Simulation summary

Crystal, Space group, Method, Bulk modulus K [GPa], measured
Ag2ZnSiSTe3, Cm, PET-OMAD-S (machine-learned potential), 50, -
In1 S1 Sb1, "P2_1/m, #11", PET-OMat-S (machine-learned potential), 16, -
α-cristobalite GeO2, "P4_12_12, #92", r2SCAN, 17, "GeO2 (rutile structure, P42/mnm): bulk modulus 257.6 GPa (298 K, adiabatic)"
Cu1 Ga1 S1 Te1, "I2_12_12_1, #24", PET-MAD-S 1.6 (machine-learned potential), 64, -